Calculated properties

(10-10)-oriented NiPt3Sn4 surface (P-3m1), without spin polarization by PBEsol -> specific surface energy 1.14 J m-2
ordered Ge0.75Si0.25 (P3m1) by evGW0 -> computed band-gap energy 0.84 eV
BiN12Ni11Zr36 (Pm) by r²SCAN -> volume 16.7 Å³ per atom
Ba3Ir4KO24Sr4Ta4 (P-43m) by r²SCAN -> modulus of elasticity in shear 92 GPa, Young's modulus (Y) 238 GPa
(211)-oriented Cd2Cu4Ga5Na surface (P4/mbm) by r²SCAN -> specific surface energy 0.73 J m-2
Pt2SbTe3 (C2/m) by r²SCAN -> bulk modulus K 50 GPa
AlAuTe2 (I-42d) by HSE06+D3 -> volume 28.6 Å³ per atom
Cu14Hg3Si7Se24 (P1) by r²SCANh -> E_f -0.36 eV atom⁻¹
Ba2(PO4)I (Pbcm), (010) surface, against: Si by r²SCAN+rVV10 -> semi-local DFT ionization potential (IP) 6.21 eV, electron affinity E_ea calculated with a semilocal XC functional 1.53 eV
Co2Cu2Pt5 (P-3m1) by r²SCAN (remark: the magnetic order is undecided) -> maximum local magnetic moment 2.11 μ_B, saturation magnetization 0.00 T, absolute spin polarisation at the Fermi level 0.00 %, energy change from FM to the most stable non-FM ordering 0.0 meV per magnetic atom
spinel magnesium orthosilicate by DD-r²SCANH -> computed band-gap energy 9.20 eV [lab value: Mg2SiO4 (forsterite, Pnma): band gap 8.4 eV (single crystal)]
Cu2HfSb4Sn8Zr (I4/mmm) by r²SCAN -> computed band-gap energy 0.00 eV
Hf12N18Ra5 (P-31m) by r²SCAN -> modulus of elasticity in shear 98 GPa, Young's modulus (Y) 244 GPa
(010)-oriented CHf3N4Sc2 surface (Cmcm) by the study of adsorption in HSE06+D4 (starting from r²SCAN's structures) -> HSE06+D4 adsorption energy of hydrogen 0.16 eV
Au2K4Se (I4/mmm) by HSE06 -> computed E_g (direct) 1.67 eV, computed fundamental gap including spin–orbit effects 1.44 eV
Co2Ni3P3 (Pbam) by r²SCAN -> volume 11.3 Å³ per atom